Computed values

Compound & Case & Method & Remark & Result \\
\hline
the reaction Si3H8* + F* → SiH3SiH2SiH2* + HF* on Si-terminated IrSi(011) (axes b < a < c) precovered with 5.1 F per nm² & 1.57 nm² cell & harmonic transition-state theory on RPBE//rev-vdW-DF2 & the barrier may be too high, as the path starts above the reactants' lowest state; the layer rearranges into a higher form than its reference, and a lower one may exist; only an estimate, as no saddle converged; further bonds break past the saddle & log10 of the backward rate constant in s⁻¹ (300 °C, per site at unit coverages) -10.0 \\
reactant complex of the gas-phase ligand exchange Nb((CH3)3CN)(N(CH3)2)3 + Al(CH3)2Cl → Nb((CH3)3CN)(N(CH3)2)2Cl + Al(N(CH3)2)(CH3)2 & multiplicity = 1 & ωB97X-D3(BJ) & - & Nb-N distance (bond that the reaction breaks) 2.21 Å; Nb-N Mayer bond order (bond that the reaction breaks) 0.52; Al-Cl distance (bond that the reaction breaks) 2.24 Å; Al-Cl Mayer bond order (bond that the reaction breaks) 0.70; Nb-Cl distance (bond that the reaction forms) 2.86 Å; Nb-Cl Mayer bond order (bond that the reaction forms) 0.42 \\